gas-phase formation of Pt(CH₃)₂F₄ and Al(CH₃)₂F from Pt(CH₃)F₅ and Al(CH₃)₃ via ligand exchange
functional: ωB97X-D3(BJ)
remark: a species has a lower, rearranged form; a species is a high-lying triplet, not what would really form
length of the reacting Pt–F bond in the first reactant: 1.98 Å
BO_Mayer(Pt–F) of the reacting bond in reactant 1: 0.68
net charge on the Pt atom in reactant 1 by Hirshfeld partitioning: 0.90 e

H₃PO₄(aq) cleavage of Si-O in Si(CH₂CH₂CF₃)(OH)₂-OSiH₃, a model cluster for a low-k film or a monolayer of silane, 3 further explicit waters, etchant at 1 mol/L, associative path
functional: PBE0-D3(BJ)/SMD//B3LYP-D4
remark: this method missed its lab check; in ωB97M-V/SMD it lies below a neighboring minimum, so is no barrier from that side
Gibbs free energy of TS2 (Si–O bond cleavage) relative to the separated reactants at 25 °C: 69.3 kJ mol⁻¹

non-crystalline Ga-Zn oxide of metal composition Ga:Zn = 1:1, Zn atom (bonded to 4 O at 1.91 to 2.04 Å), defect-free, quenched sample 8
functional: HSE06 on r2SCAN geometries
remark: such values missed their lab check; a learned potential made the glass
⁶⁷Zn NQCC (C_Q): 21.7 MHz

second intermediate in the aqueous oxidation of the Ge-Ge bond of Ge(OH)F2-GeH3 (a cluster model of germanium) by H2O2, 3 further explicit waters, etchant at 1 mol/L, multistep oxidation; at this point: with the bond broken and nothing in its place
functional: B3LYP-D4/C-PCM
distance between the central Ge and the leaving Ge: 6.168 Å